Calculated properties

| Formula | Space group | Case | Theory | Remark | Result |
|---|---|---|---|---|---|
| Zr5Te4 | I4/m | N substituting for Te, 1 in 12 | HISS | - | density of electronic states g(E) within roughly 0.4 eV on either side of the Fermi level 0.462 states/eV per atom |
| 2H-niobium disulfide | - | point defect Cl_S, 1 in 16 | MS-B86bl | doubtful: the cells may differ in a second way, such as a distortion that only some of them made, so their differences needn't come from the stated change | density of electronic states g(E) within roughly 0.4 eV on either side of the Fermi level 0.570 states/eV per atom |
| Ni₃O₄ | I4₁/amd, no. 141 | point defect B_O, 1 in 16 | optPBE-vdW | doubtful | density of electronic states g(E) within roughly 0.4 eV on either side of the Fermi level 0.500 states/eV per atom; near-EF spin polarization 65.94 %; total magnetic moment per cell 3 μ_B; largest single-site spin moment (m_max) 1.264 μ_B |
| La₂Rh₄GaSn₃ | C222, no. 21 | point defect As_Sn (4-fold site), 1 in 9 | r2SCAN+SOC | - | density of electronic states g(E) within roughly 0.4 eV on either side of the Fermi level 0.632 states/eV per atom |
| magnetite (iron(II,III) oxide) | Fd3̄m, no. 227 | point defect P_O, 12.5% P | r2SCAN+SOC | - | density of electronic states g(E) within roughly 0.4 eV on either side of the Fermi level 0.504 states/eV per atom; largest single-site spin moment (m_max) 3.948 μ_B; maximum absolute local orbital moment 0.060 μ_B |
| VMnIrNi | Pmmm, no. 47 | point defect Mn_Ir⁰, 32-atom cell | PBEsol | doubtful | density of electronic states g(E) within roughly 0.4 eV on either side of the Fermi level 0.863 states/eV per atom; near-EF spin polarization -5.54 %; total magnetic moment per cell 11.5 μ_B; largest single-site spin moment (m_max) 2.037 μ_B |
| IrSn2 | Fm-3m | Pt substituting for Sn, 1 in 16 | r2SCAN | - | density of electronic states g(E) within roughly 0.4 eV on either side of the Fermi level 0.427 states/eV per atom |
| Nb7Ru6B8 | P6/m | Ga substituting for B (6-fold site), 1 in 16 | optB88-vdW | - | density of electronic states g(E) within roughly 0.4 eV on either side of the Fermi level 0.449 states/eV per atom |
| Sc₄O₅ | I4/m, no. 87 | point defect Hᵢ⁰, 36-atom cell | r2SCAN+D3(BJ)-ATM | - | density of electronic states g(E) within roughly 0.4 eV on either side of the Fermi level 0.292 states/eV per atom |
| Zr₂ZnN | P6₃/mmc, no. 194 | - | r2SCAN | - | density of electronic states g(E) within roughly 0.4 eV on either side of the Fermi level 0.442 states/eV per atom |
| V₆Cr₇ | R3̄m, no. 166 | point defect Zr_V (15-fold site), 1 in 24 | r2SCAN+rVV10 | - | density of electronic states g(E) within roughly 0.4 eV on either side of the Fermi level 0.970 states/eV per atom |
| TiPt₈ | I4/mmm, no. 139 | point defect Au_Ti, 12.5% Au | PBEsol | - | density of electronic states g(E) within roughly 0.4 eV on either side of the Fermi level 0.901 states/eV per atom |
| SnGe2Si4 | P1 | Ga substituting for Ge (site 3 of 4), 1 in 8 | rMS-RPBEl | - | density of electronic states g(E) within roughly 0.4 eV on either side of the Fermi level 0.082 states/eV per atom |
| Nb₃GaC | Cmcm, no. 63 | point defect V_Ga⁰, 30-atom cell | r2SCAN | - | density of electronic states g(E) within roughly 0.4 eV on either side of the Fermi level 0.511 states/eV per atom |
| B2 CoGa | - | point defect Au_Co, 1 in 16 | r2SCAN | - | density of electronic states g(E) within roughly 0.4 eV on either side of the Fermi level 0.460 states/eV per atom; near-EF spin polarization 6.91 %; total magnetic moment per cell 9.156 μ_B; largest single-site spin moment (m_max) 0.852 μ_B |
| NaLiFe₂P₂ | P4mm, no. 99 | point defect Se_P (site 2 of 2), 1 in 8 | r2SCAN | doubtful | density of electronic states g(E) within roughly 0.4 eV on either side of the Fermi level 0.428 states/eV per atom |
| Ba₈Pd₃Cu | R3̄m, no. 166 | point defect V_Pd⁰, 24-atom cell | HSE06 | - | density of electronic states g(E) within roughly 0.4 eV on either side of the Fermi level 0.728 states/eV per atom |
| alpha-dicobalt silicide | - | - | r2SCAN | - | density of electronic states g(E) within roughly 0.4 eV on either side of the Fermi level 0.665 states/eV per atom; near-EF spin polarization -31.51 %; largest single-site spin moment (m_max) 1.071 μ_B |
| Ru₆NiAl₇ | R3̄, no. 148 | point defect In_Al (next to 2 Ni and 6 Ru), 1 in 14 | TM | - | density of electronic states g(E) within roughly 0.4 eV on either side of the Fermi level 0.703 states/eV per atom |
| Pt₆Pd₄Si₅ | C2, no. 5 | point defect Ir_Pt (site 5 of 6), 1 in 12 | HSE03 | - | density of electronic states g(E) within roughly 0.4 eV on either side of the Fermi level 0.315 states/eV per atom |
| Ru₆ZnSi₅ | C2/m, no. 12 | point defect V_Si⁰ (site 2 of 3), 24-atom cell | HSE06 | - | density of electronic states g(E) within roughly 0.4 eV on either side of the Fermi level 0.418 states/eV per atom |
| Ag6InAl | R-3 | neutral In-on-Al antisite, 32-atom cell | r2SCAN | - | density of electronic states g(E) within roughly 0.4 eV on either side of the Fermi level 0.261 states/eV per atom |
| Mg₃Si₂ | P4/mbm, no. 127 | point defect Mgᵢ⁰, 40-atom cell | HSE06 | - | density of electronic states g(E) within roughly 0.4 eV on either side of the Fermi level 0.264 states/eV per atom |
| PdNb₂S₆ | C2/m, no. 12 | point defect W_Nb, 1 in 6 | rVV10 | - | density of electronic states g(E) within roughly 0.4 eV on either side of the Fermi level 0.203 states/eV per atom |
| Ti₃CrC₄ | R3̄m, no. 166 | point defect Sc_Ti (site 2 of 2), 1 in 12 | HSE06 | - | density of electronic states g(E) within roughly 0.4 eV on either side of the Fermi level 0.177 states/eV per atom; near-EF spin polarization 48.44 %; total magnetic moment per cell 7.082 μ_B; largest single-site spin moment (m_max) 2.170 μ_B |
| UWB₄ | Cmmm, no. 65 | point defect Zr_U, 1 in 4 | r2SCAN | - | density of electronic states g(E) within roughly 0.4 eV on either side of the Fermi level 0.439 states/eV per atom; near-EF spin polarization 23.37 %; largest single-site spin moment (m_max) 1.724 μ_B |
| YRuSn₃ | I4mm, no. 107 | point defect Ta_Y, 1 in 5 | PBEsol | - | density of electronic states g(E) within roughly 0.4 eV on either side of the Fermi level 0.488 states/eV per atom |
| Nb₄W₂SiGe₃ | Amm2, no. 38 | - | vdW-DF3-opt1 | - | density of electronic states g(E) within roughly 0.4 eV on either side of the Fermi level 0.613 states/eV per atom; alloy formation enthalpy from the P4/mbm parent compounds Nb₂WSi₂ and Nb₂WGe₂ 0.233 meV per atom |
| Zr₅Sn₃S | P6₃/mcm, no. 193 | point defect V_Zr⁰ (17-fold site), 36-atom cell | HSE06 | - | density of electronic states g(E) within roughly 0.4 eV on either side of the Fermi level 0.378 states/eV per atom |
| Hf2RhAl3 | R-3m | - | WC | - | density of electronic states g(E) within roughly 0.4 eV on either side of the Fermi level 0.767 states/eV per atom |
| MnCoB2 | Pmc21 | Cr substituting for Mn, 12.5% Cr | AM05 | - | density of electronic states g(E) within roughly 0.4 eV on either side of the Fermi level 0.824 states/eV per atom; near-EF spin polarization -16.25 %; total magnetic moment per cell 12.34 μ_B; largest single-site spin moment (m_max) 1.464 μ_B |
| RhCo₂Ni₃Al₆ | P4mm, no. 99 | point defect Ge_Al (site 4 of 6), 1 in 24 | PBEsol | - | density of electronic states g(E) within roughly 0.4 eV on either side of the Fermi level 0.458 states/eV per atom; near-EF spin polarization 2.27 %; largest single-site spin moment (m_max) 0.120 μ_B |